We ran transition-state theory on r2SCAN+rVV10 on the reaction Si-CH3 + CH3OH → Si-OCH3 + CH4 of one molecule with one Si-CH3 bond in porous methylated silica glass (SiCOH) containing two CH3 groups per three Si (modeled by Si27C18O45H54) (representative scissile bond of 1.84 Å, attacked Si center bearing 3 O and 1 C, departing C bearing 3 H and 1 Si, angled 109°, 111° and 112° from that bond) (remark: not checked against measurements; the glass is a bond-switching model; may be several orders of magnitude too high; no tunnelling or back reaction) and found that its log10 of the rate constant in s⁻¹ from the pre-reaction complex at 25 °C is -23.6 and its log10(r/s⁻¹) for the per-bond rate r at 25 °C and an equilibrium gas pressure of 1 bar is -23.7.
We ran HISS on a pair made of La at the Hf position and C at the O position in monoclinic hafnium oxide (P2_1/c, no. 14) (4-fold Hf-coordinated O site, mean distance 2.20 Å, total magnetic moment 0 μB for q = -1 and 1 μB for q = -2, metastable configuration for q = -1) (remark: a lower electronic state was found; the host also self-traps holes; such values missed their lab check) and found that its vertical emission energy for recombination of a valence band hole with the defect in charge state -2 is 2.31 eV and its vertical photoionization energy for hole emission from charge state -1 is 4.16 eV.